Computed values

Within LDA, BaAu2GeTe4 in I222 (remark: doubtful: the gap is so narrow that the bands may be crossed or inverted) is found to have a theoretical band gap Eg of 0.1 eV.
the Ca1 Sn2 Te3(10-10) surface in P-3m1, #164 (3.9 Å film) was studied in HSE06, where its E_vac − E_CBM equals 4.0 eV.
Within HSE06, ordered MgSe0.5Te0.5 in P4/mmm, #123 is found to have a CBM effective mass of 0.24 m₀.
Within LDA, a sodium-for-indium substitution (Na_In) in Bi2Te3-type diindium tritelluride (1 in 14) (remark: doubtful: it includes the strain energy of another functional's geometry) is found to have a substitutional energy of 0.2 eV.
Within HSE06, neutral antisite nickel on the silicon sublattice (Ni_Si) in Ni5 Si1 Zr1 in P4/mmm, #123 (28-atom cell, from the pure elements) (remark: doubtful: it includes the strain energy of another functional's geometry) is found to have a formation energy E_f of 2.8 eV.
Co5RhNi5 in P1 was studied in r2SCAN, where its formation energy equals 0.0 eV/atom.
Within TASK, a nanosheet of Ag1 P2 Sc1 Se6 in P-31c, #163 (4 layers) (remark: doubtful: the cell may not be fully relaxed) is found to have an E_vac − E_VBM of 5.9 eV.
Within r2SCAN, Ag2 Ga1 In1 S6 Zn2 in P1, #1 is found to have an avg. distance from In to its 4 NNs of 2.474 Å.
The (100) surface of ScRuPtSn in I-4m2 (4.3 Å film) was studied in HISS, where its theoretical band gap Eg equals 0.0 eV.
Within rSCAN, In2Al4P3Sb3 in P3m1 is found to have a formation energy of -0.4 eV/atom.
the Au1 Ba2 P1(110) surface in Fm-3m, #225 (8.3 Å film) was studied in r2SCAN, where its γ_surf equals 0.6 J/m².
the Mg2 Pb1 S3(11-20) surface in P-3m1, #164 (5.7 Å film) was studied in PET-OMat-S (machine-learned potential), where its γ_surf equals 0.7 J/m².